Calculated properties

WMoS2Se2 (P-6m2), Ga_W, 1 in 4 | PBE+D3(BJ) | energy of substitution 4.13 eV
wurtzite indium(III) nitride (P6_3mc), (10-10) facet, 12.4 Å film | MS2 | electron affinity χ 4.96 eV [measured: InN (P63mc): electron affinity 5.8 eV]
GaAl2BAs4 (Pm), Va_Ga^0, 32-atom cell, from the pure elements | PBE+D3 (remark: doubtful: it includes the strain energy of another functional's geometry) | defect formation energy 2.72 eV
Mg7ZnO8 (P2/m), Va_Mg^0 (site 2 of 5), 32-atom cell | WC | total spin moment m_s of the cell 2 Bohr magnetons | highest spin moment of any atom 0.278 Bohr magnetons
Mo3Al (Immm), (010) facet, 6.6 Å film | PW91 | work function Φ 4.51 eV
Bi2Sb2STeSe4 (Pm), atomically thin sheet, 1 layer | r²SCAN+rVV10 (remark: doubtful) | electron affinity χ 4.93 eV
InGaP2 (P3m1), (11-20) facet, 4.0 Å film | r²SCAN | ionization potential (IP) 5.87 eV
MnFeCoNi5 (P4/mmm), Co_Ni^0 (next to 4 Mn and 8 Ni), 32-atom cell, from the pure elements | GGA-PBEsol | defect formation energy 0.29 eV
InGaNAs (P3m1), neutral Cu interstitial, 36-atom cell, from the pure elements | GGA-PBEsol | defect formation energy 1.57 eV
Mg3NiF8 (P2/m), Va_F^0 (site 3 of 4), 24-atom cell, from the pure elements | GGA-PBE (remark: doubtful: it includes the strain energy of another functional's geometry) | defect formation energy 4.51 eV
AuCu3-type YIn3, (111) facet, 7.9 Å film | r²SCAN+rVV10 (remark: doubtful) | D(E) averaged from about 0.2 eV below to about 0.2 eV above E_F 0.564 states/eV per atom
TiMoP2 (Imm2), (010) facet, 8.2 Å film | LDA | work function Φ 4.80 eV
CuTe (Fm-3m), (110) surface, 7.6 Å film | GGA-PBEsol | work function Φ 4.80 eV
ScAl3N4 (Cm), (010) surface, 4.8 Å film | GGA-PBEsol | average nearest-neighbor distance 1.854 Å | separation of the film's two opposite outermost atomic planes 3.485 Å | minimum interatomic distance 1.800 Å
CdZn4S3Te2 (R3m), (11-20) surface, 4.1 Å film | GGA-PBE | ionization potential (IP) 5.77 eV
TiIrO4 (Cmmm) | GGA-PBE (remark: without LO-TO splitting) | highest optical phonon frequency at Γ 743 cm-1
InAlN2 (I-42d), (110) facet, 6.6 Å film | LDA (remark: doubtful: it includes the strain energy of another functional's geometry) | surface formation energy 2.05 J m⁻²
copper (Cu) (Fm-3m), (110) facet, 3.8 Å film | GGA-PBE (remark: doubtful) | D(E) averaged from about 0.2 eV below to about 0.2 eV above E_F 0.312 states/eV per atom
Mn2ZnAl (P4/mmm) | MACE-MPA-0 (machine-learned potential) | incompressibility 133 GPa
InGaSe2 (P4/mmm), Si_Ga, 12.5% Si | AM05 | D(E) averaged from about 0.4 eV below to about 0.4 eV above E_F 0.368 states/eV per atom
Sn3Ge (P3m1) | GGA-PBE | average volume per atom 33.4 Å³/atom
Ta3AlC2 (P6_3/mmc), C_Al^0, 48-atom cell, from the pure elements | GGA-PBEsol | defect formation energy 5.01 eV
Hg2ZnTe3 (P1), Sb_Te (site 3 of 6), 1 in 12 | GGA-PBE (remark: doubtful: it includes the strain energy of another functional's geometry) | energy of substitution 1.07 eV
GeSiN2O (Cm), Va_N^0 (next to 2 Ge and 1 Si), 30-atom cell | LDA | total spin moment m_s of the cell 1 Bohr magnetons | highest spin moment of any atom 0.177 Bohr magnetons